| Compound | Space group | Functional | Average distance from the Sb site to the atoms in its nearest-neighbour shell [Å] |
|---|---|---|---|
| monoclinic InBAl2Sb4 | Pm, monoclinic | DFT (LDA) | 2.541 |
| AlB5N5Sb | Cm | PBE+D3(BJ) | 2.272 |
| monoclinic AlBSb2 | C2/m, monoclinic | rev-vdW-DF2 | 2.320 |
| monoclinic AlB3N2Sb2 | Cm, monoclinic | DFT-r2SCAN | 2.548 |